Computed values

HISS run on oxygen interstitial close to the amorphous ZrO2/amorphous Al2O3 interface, d = 5.3 Å into a-ZrO2 (interface 1), coordination 1 O + 2 Zr for charge +2 and 3 Zr for charge -2 (remark: one site in one model; shallow levels aren't counted; the defect moves or rebonds away from this site; its depth differs with its charge) finished: equilibrium charge state for E_F = E_VBM of a-ZrO2 = 2 e, charge state of lowest formation energy at the conduction band minimum of amorphous ZrO2 = -2 e